DFT results

| crystal | theory | remark | ΔE<sub>ads</sub> from the free atom (negative = exothermic) [eV] |
|---|---|---|---|
| lone Si ad-atom on Rh(111) | r2SCAN+rVV10 | not checked against measurements; the slab's magnetism may be an artefact | -6.084 |
| a single Mn adatom on Ru(0001) under 1.5% of biaxial compression | PBEsol | the same calculation in r2SCAN+rVV10 missed its lab check on metal adatoms | -3.932 |
| lone Sn ad-atom on W(110) | PBEsol | the same calculation in r2SCAN+rVV10 missed its lab check on metal adatoms | -4.812 |
| isolated In adatom on the clean, Ti-terminated TiN(111) surface | RPBE | the same calculation in r2SCAN+rVV10 missed its lab check on metal adatoms; the slab's magnetism may be an artefact | -2.553 |
| isolated Pd atom on the clean (10-10) surface of wurtzite-phase ZnO | PBEsol | the same calculation in r2SCAN+rVV10 missed its lab check on metal adatoms | -2.066 |
| single Mn adatom on diamond(111) with one H on each top C atom | r2SCAN+rVV10 | this method missed its lab check on metal adatoms | -0.177 |
| isolated Bi adatom on a 1T-SnS<sub>2</sub> monolayer | r2SCAN+rVV10 | this method missed its lab check on metal adatoms; may depend on the cell and k-mesh | -0.855 |
| Co monomer on Cu(111) with a quarter of the first-layer atoms replaced by Ta | RPBE | the same calculation in r2SCAN+rVV10 missed its lab check on metal adatoms; the adatom is metastable, as it's lower once it enters or rearranges the surface; functionals disagree on its spin; the added element's arrangement is assumed | -3.291 |
| a single Ti adatom on Ag(111) under 1.5% of biaxial compression | r2SCAN+rVV10 | this method missed its lab check on metal adatoms | -2.492 |
| Cu monomer on Al(111) with a quarter of the first-layer atoms replaced by Zr | PBEsol | the same calculation in r2SCAN+rVV10 missed its lab check on metal adatoms; the adatom is metastable, as it's lower once it enters or rearranges the surface; the added element's arrangement is assumed | -3.071 |
| one In atom adsorbed on Si(111) with each topmost Si atom capped by a single F | HSE06+D3(BJ)//r2SCAN+rVV10 | the same calculation in r2SCAN+rVV10 missed its lab check on metal adatoms; the program warned about an electronic state; an idealized termination | -1.730 |
| a single Ru adatom on Pt(111) under 3% of biaxial tension | PBEsol | the same calculation in r2SCAN+rVV10 missed its lab check on metal adatoms | -5.851 |